DFT results

DFT (PBEsol) run on HfSiO4 (Cmmm), +4.5% shear strain between [010] and [100] finished: lowest optical phonon frequency at Γ (imaginary shown as negative) = 148.6 cm⁻¹, average high-frequency dielectric constant = 4.330; vs measured: unstrained HfSiO4 (phase not stated): electronic permittivity = 3.8